Simulation summary

Q: What does HSE06 give for a Mn-for-Hf substitution in HZO (space group Pc, monoclinic) (polar orthorhombic phase, Hf and Zr in alternate (001) planes, charge -2, spin 5/2, about C1 symmetry, nucleus: O with 1 Hf at 2.08 Å, 2 Zr at 2.11 to 2.20 Å and 1 Mn at 2.34 Å, 2.34 Å from the atom with the most spin)?
A: The ¹⁷O principal hyperfine coupling constant (smallest in magnitude) is -4.52 MHz, the oxygen-17 hyperfine interaction tensor eigenvalue with the middle absolute value is -4.82 MHz, the ¹⁷O principal hyperfine coupling constant (largest in magnitude) is -8.30 MHz and the core correction A1c to the ¹⁷O Fermi-contact hyperfine coupling is 0.57 MHz.

Q: What does RPBE//rev-vdW-DF2 give for the splitting of surface-bound Si3H8 into adsorbed SiH3SiH2SiH2 and one hydrogen adatom on the silicon-terminated (112) face of tetragonal MoSi2 precovered with 5.6 iodine atoms per square nanometer (lateral cell area: 1.24 nm²) (remark: not checked against measurements; the surface itself rearranges; the layer rearranges into a higher form than its reference, and a lower one may exist; the search may have missed a lower arrangement of the layer)?
A: The reaction energy relative to isolated adsorbed species, without coadsorbate interactions is 0.99 eV.

Q: What does r2SCAN+rVV10 give for the reaction O-H* + Ti(NMe2)4 → O-Ti(NMe2)3* + HNMe2 (first ligand exchange) on GaN(0001), 3/4 OH- and 1/4 H2O-terminated at the surface Ga atoms (lateral cell area of 1.05 nm²) (remark: other bonds change too; the polar slab has an unscreened field; the saddle covers only a later part of the step; the saddle may be that of another motion)?
A: The R(H-N) in the transition-state geometry, new bond is 1.04 angstrom, the R(Ti-O) in the transition-state geometry, new bond is 2.60 angstrom, the transition-state interatomic distance of the O–H bond broken in the reaction is 2.62 angstrom, the transition-state interatomic distance of the Ti–N bond broken in the reaction is 2.15 angstrom and the νi(TS), lower bound is 48 cm^-1.

Task: estimate the r2SCAN result for an Au substitutional adjacent to interstitial Cr in diamond cubic silicon (space group Fd-3m, cubic) (spin magnetic moments of 2 and 3 μB in charge states +1 and 0, respectively) (remark: may be a broken-symmetry spin state).
Answer: total mass-weighted distortion ΔQ (+1/0) 0.82 amu^½ Å and peak atomic displacement for the +1/0 charge-state pair 0.04 angstrom

Task: estimate the HSE06 result for near-interface H interstitial in Al2O3/Ge(001) (0.2 Å into the Ge from interface 1, the upper (001) face of Ge against Al2O3, bonded to 1 O at charge +1, bonded to 1 Ge at charge -1) (remark: one site in one model).
Answer: total spin magnetisation in charge state 0 1 μ_B, shortest bond length of the H atom, to Ge, charge state 0 1.524 angstrom, IAO charge of the H atom, charge state 0 -0.05 e and largest local magnetic moment by Hirshfeld analysis, on Ge, charge state 0 0.24 μ_B

Task: estimate the r2SCAN + T-matrix and Boltzmann transport result for an Ir-for-Al substitution in 2H-aluminum nitride (1 × 10^20 defects per cm^3, each with charge -1 and 3 unpaired electrons, no phonon scattering by free carriers) (remark: this method missed its lab check on dopants that give free carriers; the defect's scattering is probably a little low; leaves out scattering by the defect's spin or reorientation).
Answer: mode-averaged phonon-defect scattering rate at ν = 2 THz 610 ns⁻¹, mode-averaged phonon-defect scattering rate at ν = 3 THz 35 ns⁻¹, mode-averaged phonon-defect scattering rate at ν = 4 THz 29 ns⁻¹, mode-averaged phonon-defect scattering rate at ν = 6 THz 71 ns⁻¹, mode-averaged phonon-defect scattering rate at ν = 8 THz 120 ns⁻¹ and mode-averaged phonon-defect scattering rate at ν = 12 THz 130 ns⁻¹

Q: What does HISS give for an O vacancy near the interface of amorphous HfO2 on amorphous Al2O3 (0.1 Å into the amorphous Al2O3 from interface 1, at a site bonded to 1 Al + 2 Hf) (remark: one site in one model; one charge is only metastable; the glass itself may hold the carrier; the defect moves or rebonds away from this site; a nearby site is lower; a lower state of another sort isn't counted; a lower structure may be missing; the same calculation in HSE06 missed its lab check)?
A: The trap energy ET − EV for the +2/+1 transition, with respect to the a-HfO2 valence band is 6.54 eV.

Task: estimate the B3LYP-D4/C-PCM result for aq. HO2⁻ oxidation of Si(SiH3)(OH)2-SiH3 (Si-Si bond, Si cluster model) (multistep oxidation in 1 M etchant with 2 extra explicit solvent waters) (remark: this method missed its lab check).
Answer: G(top) − G(bottom) at 25 °C for the two points that set the ωB97M-V barrier 33.8 kJ mol⁻¹

Q: What does ωB97X-D3(BJ) give for the gas-phase protolysis Ni(CH2CHCH2)2 + CH3C(O)OH → Ni(CH2CHCH2)(CH3C(O)O) + CH3CHCH2?
A: The activation entropy ΔS‡ at 298 K and 1 bar for the singlet pathway from isolated reactants is -171.7 J/(mol K) and the ZPE correction to the singlet barrier height measured from the isolated reactants is -7.5 kJ mol⁻¹.

Q: What does B3LYP-D4/C-PCM with no outer waters give for aqueous [Cu(H2O2)(O2)(H2O)4]⁺ (octahedral, triplet, ligand bound by 1 O and 1 OH, protonated at O and coordinated O; ligand, in any protonation state: peroxide) (remark: a ligand is largely a radical, so the oxidation state is only formal)?
A: The Cu–O(ligand) bond length is 1.979 angstrom, the bond length from Cu to the ligand's OH is 2.563 Å, the shortest bond distance between copper and an aqua ligand is 2.064 angstrom and the Cu–H2O bond length (max) is 2.282 angstrom.

Q: What does BEEF-vdW on rev-vdW-DF2 geometries give for an ordered monolayer of the alcohol C8H18O (R-OH → RO* + ½ H2, R = octyl) on adsorbate-free Rh(111) surface (remark: this kind of calculation missed its lab check)?
A: The energetically most favorable coverage on a per-molecule basis (out of 4.02, 4.6 and 5.36) is 4.02 molecules/nm².

Q: What does r2SCAN give for Mg on In's site next to a vacancy of In in bixbyite In2O3 (space group Ia-3) (on the In site with 6 O neighbours at a mean 2.18 Å and the In site with 6 O neighbours at a mean 2.19 Å, net spin 4 μB at charge +2 and 3 μB at charge +1) (remark: the same atoms are lower as another defect; one charge would lose its carrier to a band; from an extrapolated curve; such barriers missed their lab check, and real ones can be far lower)?
A: The Eb,n (classical, CC diagram, q = +2 before capture) is 0.92 eV and the Marcus electron-capture barrier, q = +2 is 1.42 eV.

Q: What does r2SCAN on r2SCAN+rVV10 geometries give for the reaction Si-C + HCl → Si-Cl + H-C of one molecule with one Si-C bond in amorphous SiC:H dielectric whose H atomic fraction is 42% (represented by Si40C44H60) (min. found across such bonds) (remark: the same calculation in r2SCAN+rVV10 missed its lab check on reaction energies; the glass is a bond-switching model)?
A: The reaction energy ΔE referenced to the isolated molecule and the bare glass, negative if favorable is -1.33 eV.

Task: estimate the r2SCAN+rVV10 result for vacancy-compensated Al-doped Hf0.5Zr0.5O2 (monoclinic, P21/c) with 12.5% Al on cation sites and 3.12% vacancies on O sites (εxx = εyy = 0% referred to the polar phase's (001) plane, this phase's own lowest-energy orientation, one SQS realization, Hf14Zr14Al4O62) (remark: not checked against measurements; a more distorted form of the stress-free polar phase is lower).
Answer: ΔE vs. polar Pca21 film -52.2 meV per formula unit

Q: What does r2SCAN + one-dimensional multiphonon theory with HSE06 coupling give for a Sn-for-Hf substitution adjacent to interstitial H in monoclinic hafnia (spin magnetic moments of 0 and 1 μB in charge states +1 and 0, respectively) (remark: one charge is never the lowest (negative U); from an extrapolated curve; near or past the s-wave limit, so it only shows fast capture; such values missed their lab check badly, and real capture can be far faster)?
A: The direct nonradiative multiphonon electron capture cross section at room temperature, initial charge state +1 is 4.9e-13 cm².

Task: estimate the r2SCAN+rVV10 result for a C atom (bonded to 2 F and C, and to O of the surface) of intact adsorbed hexafluorobutadiene on hydroxylated monoclinic ZrO2(-111), with 4.5 bridging OH per nm² (coverage 0.75 per nm²).
Answer: shortest C–F bond 1.36 angstrom, max. C-F bond distance 1.46 angstrom, C–C bond length 1.51 angstrom, d(C–O_surf) 1.34 angstrom and Δz above the uppermost heavy atom of the adsorbate-free surface 0.6 angstrom